F-terminated m-HfO2(-111) (18.3 F nm⁻²), ligand transfer F* + BCl3 → Cl* + BFCl2, which hands Cl to a top Hf atom (originally bonded to 5 F and 3 O; already with 2 Cl in place of as many F; already 2.8 Å from its original site), 1.31 nm² surface cell
functional: r2SCAN+rVV10
remark: the starting surface has a lower form; the surface is metastable, as it has a lower form
ΔZPE of adsorption before reaction: 0.03 eV

hydrogen-passivated (2×1) reconstruction of the silicon (001) surface, outside the reaction site, reaction SiH4(g) → SiH3* + H* (dissociative adsorption) at neighbouring atoms of two dimers in one row (bare Si and bare Si), 2.36 nm² surface cell
functional: r2SCAN+rVV10
zero-point correction to E_ads before reaction: 0.02 eV
change in the product's energy relative to the separated reactants on including ZPE: 0.05 eV

bare Ge(001)-2×1 surface, reaction SiH3Cl(g) → SiH3* + Cl* (dissociative adsorption; the two halves go to facing atoms of two dimer rows) at whichever two nearby dimer atoms give the lowest path (bare Ge and bare Ge), 2.56 nm² surface cell
functional: r2SCAN+rVV10
zero-point correction to E_ads before reaction: 0.02 eV
change in the product's energy relative to the separated reactants on including ZPE: 0.01 eV

silanol-terminated SiO2(101) in the α-cristobalite structure, αOH = 4.9 OH/nm² (single silanols only), reaction O-Hf(NEtMe)3* + H2S → O-Hf(NEtMe)2(SH)* + HNEtMe (co-reactant's ligand exchange; following O-H* + Hf(NEtMe)4 → O-Hf(NEtMe)3* + HNEtMe; the grafted Hf is bonded to one O and one OH of the surface), 1.63 nm² surface cell
functional: r2SCAN+rVV10
zero-point correction to E_ads before reaction: 0.07 eV
zero-point correction to ΔE_rxn, from the separated reactants to the separated products: 0.16 eV

adsorbate-free GaP(001) in the 2×4 mixed-dimer structure, reaction Ga(CH3)3(g) → Ga(CH3)2* + CH3* (dissociative adsorption; Ga(CH3)2 goes to the P atom and CH3 to the Ga atom) at the two atoms of one dimer (bare Ga and bare P), 2.36 nm² surface cell
functional: r2SCAN+rVV10
zero-point correction to E_ads before reaction: 0.03 eV
change in the product's energy relative to the separated reactants on including ZPE: 0.05 eV

otherwise hydrogen-terminated 4H-SiC(000-1) surface with steps one bilayer high, reaction SiH2Cl2(g) → SiH2Cl* + Cl* (dissociative adsorption; SiH2Cl goes to the C atom and Cl to the Si atom) at an atom of a step's edge and a top atom bonded to it (bare Si and bare C), 2.62 nm² surface cell
functional: r2SCAN+rVV10
zero-point correction to E_ads before reaction: 0.01 eV
change in the product's energy relative to the separated reactants on including ZPE: 0.06 eV

β-Si3N4(0001) with OH and NH coverages of 6.0 and 6.0 nm⁻², etch step (*N)2(*NH)SiF + H2O(g) → (*N)(*NH)SiF(OH) + *NH (H2O breaking the Si-N back bond (to *N)), 1.50 nm² surface cell
functional: r2SCAN+rVV10
remark: the surface is metastable, as it has a lower form
ΔZPE for reactant adsorption: 0.09 eV
zero-point term in the energy of reaction, referenced to the separated reactants: 0.12 eV

clean Pt(111) slab, etch step SF6(g) → 3 F (each on 1 Pt) + SF3 (near the surface, with no covalent bond to it), where the SF3 is held as a cation (SF6 breaking its S-F bond), 1.07 nm² surface cell
functional: r2SCAN+rVV10
remark: its electronic state is in doubt
ΔZPE of adsorption before reaction: 0 eV
zero-point correction to ΔEr, infinitely separated reactants to product: -0.15 eV

clean GaN (11-20), reaction Al(CH3)3(g) → Al(CH3)2* + CH3* (dissociative adsorption; Al(CH3)2 goes to the N atom and CH3 to the Ga atom) at two bonded surface atoms (bare Ga and bare N), 1.14 nm² surface cell
functional: r2SCAN+rVV10
zero-point correction to E_ads before reaction: 0.09 eV

clean (010) facet of α-MoO3, ligand transfer O* + Hhfac → O-H* + hfac*, which hands hfac to a top Mo atom (originally bonded to 6 O), 1.29 nm² surface cell
functional: r2SCAN+rVV10
remark: the slab may be too thin
ΔZPE of adsorption before reaction: 0 eV

a-Al2O3 with 7.2 OH/nm², reaction O-H* + SiMe3(NMe2) → O-SiMe3* + HNMe2 (first ligand exchange), 1.11 nm² surface cell
functional: r2SCAN+rVV10
remark: one patch of a glass that a learned potential made
zero-point correction to E_ads before reaction: 0.00 eV
zero-point correction to ΔE_rxn, from the separated reactants to the separated products: 0.04 eV

hydroxylated m-ZrO2(-111) (4.5 bridging OH nm⁻²), etch step *Zr + *OH + HF(g) → *Zr-F + H2O(g) (HF turning OH into H2O), 1.33 nm² surface cell
functional: r2SCAN+rVV10
ΔZPE of adsorption before reaction: 0.07 eV
change in zero-point energy from the separated reactants to the separated products: -0.01 eV

clean W(110) slab, etch step O2(g) → 2 O (each on 3 W) (O2 breaking its O-O bond), 1.13 nm² surface cell
functional: r2SCAN+rVV10
ΔZPE of adsorption before reaction: 0.05 eV
zero-point correction to ΔEr, infinitely separated reactants to product: 0.06 eV

Si0.5Ge0.5(100)(2×1) with one F per dimer atom, etch step (*Ge)SiF3 + HF(g) → *GeH + SiF4(g) (HF breaking the last Si-Ge back bond; once the site has reacted with 2 F2), Si site, starting bonds (Å): F 1.56, F 1.59, F 1.59, Ge 2.36, cell 1.22 nm²
functional: r2SCAN+rVV10
remark: one random arrangement of the alloy
ΔZPE of adsorption before reaction: 0.08 eV

clean AlN (10-10), reaction In(CH3)3(g) → In(CH3)2* + CH3* (dissociative adsorption; In(CH3)2 goes to the N atom and CH3 to the Al atom) at two top atoms that surface each other across a trough (bare Al and bare N), 1.23 nm² surface cell
functional: r2SCAN+rVV10
zero-point correction to E_ads before reaction: 0.00 eV
change in the product's energy relative to the separated reactants on including ZPE: -0.01 eV